First-principles data

According to DFT (r2SCAN), a vacancy of Al next to interstitial H in α-Al2O3 in R-3c (charge -2, C1 symmetry, local vibrational mode: the highest of 3, mainly a stretch of O-H) has an isotope shift of the harmonic wavenumber (D in place of the defect's H) of -918.3 cm-1, a harmonic H/D wavenumber ratio (D in place of the defect's H) of 1.373 and an isotope shift of the harmonic wavenumber (¹⁸O in place of ¹⁶O at an O 0.99 Å from the defect's H) of -11.0 cm-1.

According to HSE06 + Boltzmann transport with a constant relaxation time, AlMgY in P-62m (after r2SCAN structural relaxation) (remark: the same calculation in r2SCAN missed its lab check on Hall coefficients for a constant mean free path; the mean Hall coefficient's sign depends on the scattering that is assumed; so anisotropic that a polycrystal's value can lie far from the mean) has an ordinary weak-field Hall coefficient at 295 K (negative if electron-like) (field along a) of -13.2 ×10⁻¹⁰ m³/C, an ordinary weak-field Hall coefficient at 295 K (negative if electron-like) (field along c) of 73.7 ×10⁻¹⁰ m³/C and an ordinary weak-field Hall coefficient at 295 K (negative if electron-like) (averaged over directions) of 15.7 ×10⁻¹⁰ m³/C.

According to PBEsol + Boltzmann transport with a constant mean free path, Mo5As4 in I4/m (r2SCAN structure) (remark: not checked against measurements) has a transverse orbital magnetoresistance Δρ/ρ (averaged over three axes, with field times mean free path at 100 T nm) of 1.4 %, a transverse orbital magnetoresistance Δρ/ρ (averaged over three axes, with field times mean free path at 1000 T nm) of 39 %, a longitudinal orbital magnetoresistance Δρ/ρ (averaged over three axes, with field times mean free path at 100 T nm) of 0.82 % and a longitudinal orbital magnetoresistance Δρ/ρ (averaged over three axes, with field times mean free path at 1000 T nm) of 25 %.

At the hybrid DFT (HSE06) level, the [010](301) symmetrical tilt boundary in rutile-type SnO2 (remark: not checked against measurements) shows a grain boundary energy of 0.358 J/m².